AlGaRuCo (space group F-43m) by DFT-r2SCAN -> d ln M/d ln V 6.93, incompressibility K 186 GPa
FeNiRhPd (space group Pmmm) by DFT-r2SCAN -> d ln M/d ln V 0.50, incompressibility K 205 GPa
Cr5V4 (space group I4/mmm) by DFT-r2SCAN -> d ln M/d ln V 4.74, incompressibility K 104 GPa
CrTeS4 (space group P2/m) by r²SCAN+rVV10 -> d ln M/d ln V 0.34, incompressibility K 26.9 GPa
Sn2MgCa2 (space group P4/mbm) by DFT-r2SCAN -> d ln M/d ln V -0.27, incompressibility K 42.6 GPa
Zn11CoSc (space group C2/m) by DFT-r2SCAN -> d ln M/d ln V 2.65, incompressibility K 100 GPa
NiCrV2 (space group P4/mmm) by DFT-r2SCAN -> d ln M/d ln V 3.77, incompressibility K 163 GPa
Ce4B2N5 (space group C2/m) by DFT-r2SCAN -> d ln M/d ln V 1.96, incompressibility K 135 GPa
AlMnCr4 (space group P4/mmm) by DFT-r2SCAN -> d ln M/d ln V 1.63, incompressibility K 78.3 GPa
GaCo3Zr2 (space group P6_3/mmc) by DFT-r2SCAN -> d ln M/d ln V 1.87, incompressibility K 141 GPa
LiFe6Ge4 (space group R-3m) by DFT-r2SCAN -> d ln M/d ln V 0.85, incompressibility K 124 GPa
LaTi2O5 (space group Pmmn) by r²SCAN+U -> d ln M/d ln V 0.24, incompressibility K 52.9 GPa